First-principles data

double perovskite Cs2NaLaCl6 was studied in r2SCAN+rVV10, where its bulk over shear modulus equals 1.91, its longitudinal sound speed equals 3.42 km/s, its transverse sound speed equals 1.90 km/s, its mean sound speed equals 2.11 km/s, its Debye temperature equals 197 K and its minimum lattice thermal conductivity equals 0.40 W/(m K).